## cubic Zn2AuTi [#225]
MACE-MPA-0 (machine-learned potential) results
compression modulus: 118 GPa

## Al4GeSnO10 [Amm2]
rigid-ion Morse (force field) results
compression modulus: 202 GPa

## MgZrN2 [R-3m]
PBEsol results
compression modulus: 189 GPa

## tetragonal CdSrSi [#119]
PBEsol results
compression modulus: 50 GPa